crystal & case & method & mean Bi–Cl bond distance [Å] & mean Bi–O(hydroxido) bond length [Å] & mean Bi–O(water) bond distance [Å] & number of hydrogen bonds donated to outer-sphere water molecules & number of hydrogen bonds accepted from outer-sphere water molecules \\
\hline
aqueous [BiCl2(OH)(H2O)2] & square pyramidal, singlet & B3LYP-D4/C-PCM with 12 explicit outer waters & 2.681 & 2.142 & 2.511 & 5 & 4 \\